Calculated properties

Within HISS, B11 TiAg (space group P4/nmm) is found to have a softest optical mode frequency at q = 0 (negative if unstable) of 90.70 1/cm.

Within DFT (PBEsol), ScAuC2 (space group No. 38) is found to have a softest optical mode frequency at q = 0 (negative if unstable) of 87.12 1/cm.

Within DFT (PBEsol), PbCdSn2Se4 (space group No. 10) (+1.6% biaxial strain in the (001) plane, other dimensions held) is found to have a softest optical mode frequency at q = 0 (negative if unstable) of 19.20 1/cm.

CaInVF6 (space group No. 149) (-0.75% uniaxial strain along [0001]) was studied in HSEsol, where its softest optical mode frequency at q = 0 (negative if unstable) equals 53.07 1/cm.

Within PET-OMat-S (machine-learned potential), Nb3IrNi2 (space group No. 123) (on the lattice of Nb3IrPt2) is found to have a softest optical mode frequency at q = 0 (negative if unstable) of 65.21 1/cm.

tin disulfide (SnS2) (space group No. 60) was studied in DFT (r2SCAN), where its softest optical mode frequency at q = 0 (negative if unstable) equals 51.43 1/cm.

Within DFT (PBEsol), NbWTi2C4 (space group No. 160) is found to have a softest optical mode frequency at q = 0 (negative if unstable) of 104.2 1/cm.

MgHg6Te7 (space group No. 160) was studied in DFT (r2SCAN), where its softest optical mode frequency at q = 0 (negative if unstable) equals 13.04 1/cm.

Within hybrid DFT (HSE06), VCrB2 (space group No. 38) (at 2.5 GPa) is found to have a softest optical mode frequency at q = 0 (negative if unstable) of 280.9 1/cm.

Rb2NaInF6 (space group I4/m) was studied in DFT-LDA, where its softest optical mode frequency at q = 0 (negative if unstable) equals 42.98 1/cm.

HfTiMoPd (space group No. 99) was studied in DFT (r2SCAN), where its softest optical mode frequency at q = 0 (negative if unstable) equals 97.71 1/cm.

Within vdW-DF3-opt2, SrRu2O6 (space group No. 162) (+1.5% shear strain between [1-100] and [0001]) is found to have a softest optical mode frequency at q = 0 (negative if unstable) of 100.5 1/cm.

Within rVV10, NbBS (space group No. 166) is found to have a softest optical mode frequency at q = 0 (negative if unstable) of 131.8 1/cm.

Within DFT (r2SCAN), La2AsBi (space group R-3m) is found to have a softest optical mode frequency at q = 0 (negative if unstable) of 88.34 1/cm.

CaNiSn (space group No. 129) (on the lattice of CaNiGe) was studied in DFT (PBEsol), where its softest optical mode frequency at q = 0 (negative if unstable) equals 62.33 1/cm.

Within PET-OMat-S (machine-learned potential), AuCuIn4 (space group No. 97) is found to have a softest optical mode frequency at q = 0 (negative if unstable) of 32.45 1/cm.

bismuth oxyselenide (Bi2O2Se) (space group No. 139) was studied in DFT (PBEsol), where its softest optical mode frequency at q = 0 (negative if unstable) equals 55.55 1/cm.

Within rev-vdW-DF2, PtSe2Br6 (space group P-1) is found to have a softest optical mode frequency at q = 0 (negative if unstable) of 34.51 1/cm.

AgZnAlS3 (space group Cm) (on the lattice of AgZnGaS3) was studied in hybrid DFT (HSE06), where its softest optical mode frequency at q = 0 (negative if unstable) equals 52.67 1/cm.

Within hybrid DFT (HSE06), cesium hexafluoroosmate(V) (CsOsF6) (space group No. 148) is found to have a softest optical mode frequency at q = 0 (negative if unstable) of 22.73 1/cm.

In4Al2N3Sb3 (space group No. 156) was studied in DFT (PBEsol), where its softest optical mode frequency at q = 0 (negative if unstable) equals 18.00 1/cm.

Al5P3As2 (space group No. 44) (at 4 GPa) was studied in DFT (r2SCAN), where its softest optical mode frequency at q = 0 (negative if unstable) equals 83.69 1/cm, its average lattice thermal conductivity at 300 K equals 48.56 W/(m K) and its lattice thermal conductivity (κ_xx + κ_yy + κ_zz)/3 at 300 K with one isotope per element equals 48.56 W/(m K).

Within PET-OMAD-S (machine-learned potential), Al2ScPd3 (space group No. 123) is found to have a softest optical mode frequency at q = 0 (negative if unstable) of 78.35 1/cm.

Within rVV10, BrF5 (space group Cmc21) (at 4.5 GPa) is found to have a softest optical mode frequency at q = 0 (negative if unstable) of -68.26 1/cm.